Computed values

When Y3Al2 in P4/mbm is calculated with DFT-r2SCAN, the spectral position of the reflectivity minimum is 450 nm and the reflectance R(λ_dip) is 36 %.

When AgPt2Pd9 in P4/mmm is calculated with DFT-r2SCAN, the volume is 15.2 A^3/atom.

When ScGaSi in Cmcm is calculated with DFT-r2SCAN, the N(E_F) is 0.49 per eV per atom.

When Sc5Ge4 in C2/m is calculated with DFT-r2SCAN, the 11 component of the elastic stiffness tensor in Voigt notation is 164 GPa, the 12 component of the elastic stiffness tensor in Voigt notation is 54.4 GPa, the 13 component of the elastic stiffness tensor in Voigt notation is 37.4 GPa, the 22 component of the elastic stiffness tensor in Voigt notation is 163 GPa, the 23 component of the elastic stiffness tensor in Voigt notation is 68.6 GPa and the 33 component of the elastic stiffness tensor in Voigt notation is 170 GPa.

We ran DFT-r2SCAN on Ga4AuPtSc2 in Amm2 and found that its absorptive part ε_2 of the interband dielectric function averaged from 800 to 2500 nm is 29.

We ran DFT-r2SCAN on Ga7Mg in Fm-3m and found that its volume is 17.9 A^3/atom.

When the Mössbauer hyperfine parameters of 119Sn in Sn2Ga5In4 in P2/m is calculated with DFT-r2SCAN, the Sn isomer shift relative to CaSnO3 or SnO2 is 2.70 mm/s, the quadrupolar splitting for Sn is 0.66 mm/s, the main component V_zz of the EFG tensor at Sn is -7.59 ×10²¹ V/m² and the Sn-site field-gradient asymmetry parameter is 0.55.

When CdLi2SiO4 in Pmn21 is calculated with GW (G₀W₀@r2SCAN), the calculated band-gap energy is 5.64 eV.

We ran DFT-r2SCAN on AlCo5Hf2B2 in P4/mbm and found that its average volume of hafnium atoms by Bader partitioning is 11.9 Å^3, its average volume of cobalt atoms by Bader partitioning is 13.2 Å^3, its average volume of aluminum atoms by Bader partitioning is 6.9 Å^3 and its average volume of boron atoms by Bader partitioning is 8.2 Å^3.

We ran DFT-r2SCAN on Ga2PtRhCa in I-4m2 and found that its σ_abs/V for a small spherical nanoparticle in water at λ = 400–700 nm is 21 μm²/μm³ and its σ_abs/V for a small spherical nanoparticle in water at λ = 700–1350 nm is 6.4 μm²/μm³.

We ran r2SCAN+U on TaCrLi4O6 in C2 and found that its volume is 9.1 A^3/atom.

When HfTlSe2F in P21/m is calculated with r2SCAN+rVV10 shifted to the HSE06 gap, the static index of refraction (electronic only) is 2.68, the high-frequency dielectric constant is 7.17, the refractive index at 589 nm is 3.07, the Δn (long-wavelength limit) is 0.512, the birefringence at 589 nm is 1.002 and the E_onset (direct absorption, α = 1/μm) is 1.88 eV.